Calculated properties

We ran HSE06 on a (010) slab of iron germanide Fe9Ge in C2/m, #12 (6.0 Å slab) and found that its work function is 4.48 eV.
We ran HSE06 on Te-site I (I_Te) (site 5 of 7) in magnesium cadmium mercury telluride MgCd5HgTe7 in P1, #1 (substituted fraction x = 1/14) (remark: doubtful: it includes the strain energy of another functional's geometry) and found that its substitution energy is 1.01 eV.